[r²SCAN] InGaZnO4 in the amorphous phase, O atom (bonded to 1 Ga and 2 Zn; to 1 Ga and 3 Zn without the defect; 3.01 Å from the defect) at interstitial H (charge +1; as a hydroxyl; nearest metals Ga at 2.3 Å, Zn at 2.4 Å, Zn at 2.6 Å, In at 2.8 Å and In at 2.8 Å) (remark: such values missed their lab check; a learned potential made the glass; includes a lasting rearrangement of the glass): ¹⁷O QCC (C_Q) = 5.31 MHz, quadrupole asymmetry parameter η = 0.86